1. clean (101) facet of anatase-phase TiO₂, ordered monolayer of the thiol C2H6S (R-SH → RS* + H*, R = ethyl, H* on a surface anion), 5.17 molecules per nm², 2 per cell: BEEF-vdW on rev-vdW-DF2 geometries (remark: this kind of calculation missed its lab check; such changes were mostly too negative; protons moved, so the layer isn't quite the equation's product) WF shift vs. uncoated substrate (flat-band vacuum-level step) -1.32 eV
2. (111) intrinsic stacking fault in a zinc-blende Cd₀.₉₁₇Zn₀.₀₈₃Te random alloy, without segregation: HSE06 on r2SCAN geometries (remark: the same calculation in r2SCAN missed its lab check) stacking fault energy (SFE) 9.8 mJ/m²
3. molybdenum (Im3̄m), hafnium on a molybdenum site at a coherent twin boundary (CTB) on (112): r2SCAN QTAIM charge of Hf in the site adjacent to the fault plane 1.20 e, nearest-neighbor distance of Hf on the site nearest the fault plane 2.791 Å, Bader charge on Hf in the bulk-like region far from the fault 1.18 e, Hf nearest-neighbour distance far from the fault plane 2.775 Å, relaxation volume at a bulk-like site far from the fault plane 4.2 Å³
4. Pt5Al3 (Pbam), r2SCAN structure, axes c < a < b: PBEsol + Boltzmann transport with a constant relaxation time (remark: the same calculation in r2SCAN missed its lab check on Hall coefficients for a constant mean free path) ordinary R_H (B ∥ a, B → 0, 295 K) -7.20 ×10⁻¹⁰ m³/C, low-field Hall coefficient R_0 for H ∥ b at T = 295 K -2.28 ×10⁻¹⁰ m³/C, ordinary Hall resistivity per unit field ρ_H/B at 295 K for weak B along c (negative for electron-like conduction) -2.15 ×10⁻¹⁰ m³/C, orientationally averaged weak-field ordinary Hall coefficient at 295 K -3.88 ×10⁻¹⁰ m³/C
5. a-In–Ga–Zn–O with cation ratio In:Ga:Zn = 2:2:1, metal atom (of those within 4 Å) whose 1s level changes most at interstitial H (charge +1): r2SCAN (remark: such values missed their lab check; a learned potential made the glass; some sites include a lasting rearrangement of the glass) site-averaged magnitude of the ⁶⁷Zn NMR quadrupolar coupling C_Q (10 such Zn sites) 23.1 MHz, smallest absolute ⁶⁷Zn quadrupole coupling constant C_Q among 10 sites occupied by Zn 12.6 MHz, upper end of the range of ⁶⁷Zn C_Q magnitudes across 10 sites occupied by zinc 34.4 MHz, 1σ spread in the magnitude of C_Q(⁶⁷Zn) across 10 Zn sites 6.1 MHz, site-averaged magnitude of the ⁷¹Ga NMR quadrupolar coupling C_Q (11 such Ga sites) 21.5 MHz, smallest magnitude of the ⁷¹Ga quadrupole coupling constant C_Q over 11 sites where the metal is Ga 12.6 MHz
6. clean Co(0001), tetrakis(dimethylamido)hafnium adsorbed on a full inhibitor layer of acetic acid (bound by AcOH → C2H3O2* + ½ H2; 6.8 per nm²), 1.47 nm² cell: r2SCAN+rVV10 (remark: not checked against measurements) molecular E_ads, negative for exothermic adsorption -0.47 eV
7. isolated slab with 2 metal-atom layers built from bulk P42/nmc HfO₂ in the (101) orientation, indexed on a 3.6 × 3.6 × 5.2 Å cell, in-plane lattice relaxed, with areas as cut, bare: r2SCAN on r2SCAN+rVV10 geometries (remark: not checked against measurements) energy of the uncleaved crystal above the bulk monoclinic phase (space group P21/c) 147.5 meV per cation
8. C2H6 adsorbed on Ir(211): rev-vdW-DF2 (remark: this method missed its lab check on binding energies) ΔG_ads (harmonic approximation, 200 °C, 10 Pa) 0.61 eV, ΔG_ads (harmonic approximation, 300 °C, 10 Pa) 0.81 eV, ΔG_ads (harmonic approximation, 400 °C, 10 Pa) 1.02 eV
9. perovskite CaTiO3 with 1 Mg for Ca in 8 formula units, stress-free, space group Pm, pseudocubic axes a ≤ b ≤ c: LDA (remark: not checked against measurements; the cell is polar, so this may be a frozen ferroelectric's response; includes local shifts around the defects) ionic polarisation (point-charge model, formal valences) 8.2 μC/cm²
10. a-In–Ga–Zn–O with cation ratio In:Ga:Zn = 1:1:2, O atom (of a hydroxyl; neighbours Zn at 1.96 Å (which has 4 O), In at 2.13 Å (5 O); H at 0.979 Å; 0.98 Å from the defect) at interstitial H (charge +1; as a hydroxyl; nearest metals Zn at 2.3 Å, In at 2.5 Å, Zn at 2.6 Å, In at 2.7 Å and Zn at 3.2 Å), 1 eV broadening, energy scale calibrated to ZnO's measured peak: r2SCAN with a full core hole (remark: such values missed their lab check; a learned potential made the glass) O K-edge XANES onset energy at σ = 0.25 Mb 533.08 eV, intensity-weighted mean energy of the O K-edge absorption (528–548 eV) 539.35 eV, X-ray energy at which the O K-edge absorption has its only peak 538.0 eV
11. an isolated pair of neutral Xe and Pb atoms, lowest electronic state found, spin-unrestricted: scalar-relativistic Hartree-Fock (remark: unlike r2SCAN's) net number of unpaired spins at a separation of 0.6 Å 2, net number of unpaired spins at a separation of 0.7 Å 6, net number of unpaired spins at a separation of 0.8 Å 6
12. fifth intermediate in the aqueous cleavage of the Si-N bond of Si(NH2)2F-N(SiH3)2 (a cluster model of silicon nitride) by H3PO4, 3 further explicit waters, etchant at 1 mol/L, associative path; at this point: adduct: B3LYP-D4/C-PCM Si–N distance to the leaving group 1.986 Å
13. gas-phase dissociative electron attachment e⁻ + BMe3(PH3) → BMe2(PH3) + CH3⁻: ωB97M-V//ωB97X-D3(BJ) (remark: not checked against measurements) thermodynamic energy threshold E_thr at 0 K 3.55 eV
14. gas-phase addition pathway from VOCl₃ + BH₃ to VH(BH₂O)Cl₃: PW6B95-D3(BJ)//ωB97X-D3(BJ) (remark: not checked against measurements; one step's saddle wasn't found in DFT) enthalpy of the singlet transition state for step 2 of 2 relative to the separated reactants at 298 K -11.3 kJ/mol
15. clean (001) surface of germanium with 2×1 periodicity, reaction SiH3Cl(g) → SiH2Cl* + H* (dissociative adsorption) at neighbouring atoms of two dimers in one row (bare Ge and bare Ge), 2.56 nm² cell: RPBE//r2SCAN+rVV10 (remark: r2SCAN+rVV10 missed its lab check on barriers) activation energy from the adsorbed state 0.36 eV, ΔE‡ measured from the infinitely separated reactants 0.61 eV, E_a,rev 1.20 eV, maximum uphill energy along the reaction pathway, from any state to any later one 0.61 eV
16. isolated neutral H–Ru diatomic system, lowest electronic state found, head-on collision, by centre-of-mass energy: scalar-relativistic r2SCAN (remark: not checked against measurements) minimum interatomic separation R_min in a collision at 1000 eV 0.1886 Å, minimum interatomic separation R_min in a collision at 3000 eV 0.101 Å